Computed values

r2SCAN run on zincblende gallium monoarsenide, gallium antisite on the arsenic site adjacent to an oxygen-on-arsenic substitution, charge +1, C1 symmetry (remark: the ground state's spin is unsure; the cell may be too small) finished: mean bond length d_O–Ga from the defect O to its 3 nearest Ga atoms (64-atom host supercell, 1×1×1 k-mesh) = 1.995 Å, net spin magnetic moment = 0 μB